DFT results

r2SCAN predicts that NaAlH₄ (sodium aluminum hydride) [No. 88] has an average H₂ desorption energy for complete release of 0.62 eV per molecule and a theoretical weight loss on complete H₂ release of 7.47 %.

r2SCAN gives LaMg₂H₇ [No. 92] an average H₂ desorption energy for complete release of 1.11 eV per molecule and a theoretical weight loss on complete H₂ release of 3.63 %.

r2SCAN gives LiAl₂H₇ [No. 15] an average H₂ desorption energy for complete release of 0.36 eV per molecule and a theoretical weight loss on complete H₂ release of 10.38 %.

r²SCANh gives Sc(BH₄)₃ [No. 226] an average H₂ desorption energy for complete release of 0.28 eV per molecule and a theoretical weight loss on complete H₂ release of 13.52 %.

r2SCAN gives beta-silylpotassium an average H₂ desorption energy for complete release of 0.57 eV per molecule and a theoretical weight loss on complete H₂ release of 4.31 %.

r2SCAN predicts that MgNiH₃ [No. 221] has an average H₂ desorption energy for complete release of 0.54 eV per molecule and a theoretical weight loss on complete H₂ release of 3.52 %.